{"compound": "O at an interstitial site near the interface between (001)-oriented bixbyite In2O3 and an amorphous Al2O3 overlayer", "system": "2.7 Å into the amorphous Al2O3 from interface 2, bonded to 1 Al + 1 In + 1 O at charge +2, bonded to 3 Al at charge -2", "method": "HSE06", "remark": "one site in one model; shallow levels aren't counted; its depth differs with its charge", "net charge of the most stable defect state at EF − EV = 0 in bixbyite In2O3 [e]": 2, "lowest-energy charge state when the Fermi level lies at the conduction band edge of bixbyite In2O3 [e]": 0.00}